Computed values

At the PET-OMAD-S (machine-learned potential) level, NbW2CN2 [Amm2] shows a bulk modulus B of 350 GPa. According to DFT (PBEsol), Co3Pt2NiSi3 [P3m1] has a bulk modulus B of 213 GPa.